With rVV10, we obtain for XeC2O4F2 (space group No. 12) (0.5 GPa) a distance from F to its farthest first-shell neighbor of 2.057 Å and a volume strain ε_V of -3.814 %.
With HSE06+D3, we obtain for IF5 (iodine pentafluoride) (space group No. 36) (+3% (001) biaxial strain) a distance from F to its farthest first-shell neighbor of 1.914 Å and a relative change in the (001) interplanar spacing of -1.711 %.
With HSE06+D3, we obtain for AsOF (space group No. 9) (+3% (100) biaxial strain) a distance from F to its farthest first-shell neighbor of 1.778 Å.
Calculations on C10H4F3NO2S (space group No. 14) (4 GPa) with r²SCAN+D3(BJ) yield a distance from F to its farthest first-shell neighbor of 1.352 Å and a volume strain ε_V of -15.71 %.
With DFT-HSE06, we obtain for KBe2F5 (space group C2) (-1% uniaxial strain along [001]) a distance from F to its farthest first-shell neighbor of 1.574 Å and a strain averaged over the two transverse directions of 0.126 %.
With HSE06+D3, we obtain for C4Br2F6Te (space group C2/c) (at 3 GPa) a distance from F to its farthest first-shell neighbor of 1.336 Å and a volume strain ε_V of -19.00 %.
Calculations on C10H4F2O2S (space group Pnma) (at 1.5 GPa) with HSE06+D3 yield a distance from F to its farthest first-shell neighbor of 1.348 Å and a volume strain ε_V of -9.195 %.
With DFT-r2SCAN, we obtain for MgVF6 (space group No. 12) (-1% (100) biaxial strain) a distance from F to its farthest first-shell neighbor of 1.967 Å and a relative change in the (100) interplanar spacing of 0.313 %.
Calculations on F (fluorine) (space group No. 69) (4 GPa) with HSE06+D3 yield a distance from F to its farthest first-shell neighbor of 1.386 Å and a volume strain ε_V of -24.53 %.